First-principles data

[GGA-PBE] (110)-oriented Heusler Co₂ZnGe surface, 4.0 Å slab: DOS within ~0.2 eV of EF = 1.428 states/eV per atom